We ran RPBE//rev-vdW-DF2 on Ir(cyclo[C(CHCH3)CHCHCHCH])(chd) adsorbed on Ir(211) (chd: 1,3-cyclohexadiene) (remark: the same calculation in rev-vdW-DF2 missed its lab check) and found that its formation energy (against Ir(s), CH4(g) and H2(g)) is 13.52 eV.
We ran r2SCAN meta-GGA on the 14 O atoms (those within 4 Å of the defect) at an O vacancy holding one H (charge +1; as H on metal; the missing O was bonded to 2 In and 1 Ga; nearest metals In at 2.0 Å, In at 2.1 Å, Ga at 2.8 Å, In at 3.1 Å and Ga at 3.2 Å) in non-crystalline In-Ga oxide of metal composition In:Ga = 2:1 (remark: not checked against measurements; a learned potential made the glass; includes a lasting rearrangement of the glass; without the cell's charged background, about 0.2 eV higher per unit of positive charge) and found that its mean initial-state O 1s binding-energy shift (relative to the same atoms without the defect) is -0.01 eV.